1. intermetallic PtCu₃Zn (space group C2/m): r²SCAN Im ε_inter at ħω = 0.5 eV 85, Im ε_inter at ħω = 0.75 eV 48, Im ε_inter at ħω = 1 eV 23, Im ε_inter at ħω = 1.25 eV 13, Im ε_inter at ħω = 1.5 eV 12, Im ε_inter at ħω = 2 eV 12
2. Y2Pt4Ga3Si (space group P-4m2): r²SCAN n(Y 4d) per atom summed over filled states 2.0, occupied Y 4d band centre relative to EF -2.80 eV, n(Pt 5d) per atom summed over filled states 8.9, occupied Pt 5d band centre relative to EF -4.04 eV, n(Ga 4s) per atom summed over filled states 1.2, occupied Ga 4s band centre relative to EF -7.31 eV
3. C₁₄H₁₁ClO₂ (space group P1̄): r2SCAN with spin–orbit coupling spin-orbit-induced spin splitting in the valence band 0.00 meV, valence-band spin-splitting strength αv 0.00 eV Å, magnitude of the conduction-band spin splitting 0.00 meV, spin-splitting parameter α of the conduction band 0.00 eV Å
4. sodium lithium vanadium fluoride (Na₃Li₃V₂F₁₂) (space group R3̄c): r2SCAN+U spin splitting between the valence band edges 3.53 eV, conduction band edge splitting ΔEc between spin channels 1.24 eV